DFT results

crystal	symmetry	method	near-Fermi-level density of states (DOS, window half-width ≈ 0.4 eV) [states/eV per atom]
MoP	#156	HISS	0.300